DFT results

PBEsol ΔSCF on r2SCAN+rVV10 geometries run on dried non-crystalline SiO2 with strained, surface-exposed Si and free OH at an areal density of 1.4 nm⁻², surface O atom (bonded to Si, and to Si of the adsorbate; 0.8 Å below the adsorbate-free surface's top heavy atom) beside reacted SiCl4 (split into Cl3Si (on O) and Cl (on Si)), adsorbate coverage of 0.69 per nm² (remark: its lab check passed, but had no case like this; one small patch, and a learned potential made the glass; the surface is metastable, as it has a lower form; other products may be lower) finished: binding energy E_b of the oxygen 1s level with respect to the vacuum level of the surface without adsorbates (calibrated to one measured line) = 538.32 eV, O 1s BE shift from the substrate signal = 0.14 eV